DFT results

formula, space group, system, method, theoretical E_g [eV]
Ti4RuFe3 intermetallic, I4/mmm, under 4 GPa, v2-sregTM, 0.00